Computed values

a Si dangling bond (backed by two O and one Si) near the interface of SiO2 on Si0.75Ge0.25(110) strained to Si, 1.4 Å into the amorphous SiO2 from interface 1, total charge 0, reaction: Si-H + H2O → Si-OH + H2
functional: RPBE + transition-state theory with a kT/h prefactor
remark: one path at one site in one model; not checked against measurements
common logarithm of the forward rate coefficient in s⁻¹, with zero-point correction, at 125 °C: -6.0
common logarithm of the forward rate coefficient in s⁻¹, with zero-point correction, at 400 °C: 2.0

the (32-51) twin boundary in WC-type MoP
functional: RPBE
remark: not checked against measurements
grain boundary energy: 1.692 J m⁻²

the gas-phase dissociative ionization e⁻ + BMe(PH3) → B(PH3) + CH3⁺ + 2 e⁻
functional: r2SCAN-D4//ωB97X-D3(BJ)
remark: not checked against measurements; a ground state's spin is unsure
reaction threshold energy from thermochemistry at 0 K: 13.96 eV

non-crystalline In-Ga oxide of metal composition In:Ga = 1:1, Ga atom (with a share of the trapped electrons; neighbours O at 1.86, 1.87 and 1.94 Å; nearest metal In at 2.53 Å; 2.6 Å from the defect) at interstitial H (charge -1; as a hydroxyl; nearest metals Ga at 2.6 Å, In at 2.6 Å, In at 2.6 Å, In at 2.7 Å and In at 3.2 Å)
functional: HSE06 on r2SCAN geometries
remark: such values missed their lab check; a learned potential made the glass; it may ionize in a larger cell; metals trap two of the electrons, and in HSE06 such forms are almost never as stable as charge +1
⁷¹Ga QCC (C_Q): 21.7 MHz
electric-field-gradient (EFG) asymmetry η: 0.64